[HSE06 on r2SCAN+rVV10 geometries] free-standing ZrO2 slab (parent phase: polar orthorhombic Pca21, orientation: (001), cation layers: 6), c-axis polarization, 27 Å² cell, 4 H2O added to each surface, 1 H⁺ relocated from the positively poled to the negatively poled surface (remark: not checked against measurements; some molecules are loosely bound and turn easily; sensitive to the arrangement of H): E_vac(P+ face) − E_vac(P− face) = -0.11 eV
[HSE06 on r2SCAN+rVV10 geometries] free-standing Hf0.5Zr0.5O2 slab (parent phase: polar orthorhombic Pca21, orientation: (100), cation layers: 6), Ps along c, interleaved Hf and Zr atomic layers, double-sided H2O adsorption, 3 per side per 26 Å² cell (remark: not checked against measurements; some molecules are loosely bound and turn easily; sensitive to the arrangement of H): E_vac(P+ face) − E_vac(P− face) = -1.33 eV, change in ionization potential relative to the bare film (from the bulk VBM, averaged over both surfaces) = -1.97 eV
[r2SCAN+rVV10] free-standing HfO2 slab (parent phase: polar orthorhombic Pca21, orientation: (011), cation layers: 12), spontaneous polarization along c, positive termination takes up 1 OH⁻ and negative termination 1 H⁺, both per 37 Å² (remark: not checked against measurements; sensitive to the arrangement of H): E_vac(P+ face) − E_vac(P− face) = 1.48 eV, change in ionization potential relative to the bare film (from the bulk VBM, averaged over both surfaces) = 0.12 eV